Q: What does DFT-r2SCAN give for an O atom (bonded to 2 In, 1 Ga and 1 Zn at 2.01 to 2.26 Å) in amorphous InGaZnO4 generated with a cooling rate of 3 K/ps (quenched structure 3, no defects) (remark: such values missed their lab check; a learned potential made the glass)?
A: The C_Q (e²qQ/h) of ¹⁷O is -2.22 MHz and the ηQ is 0.09.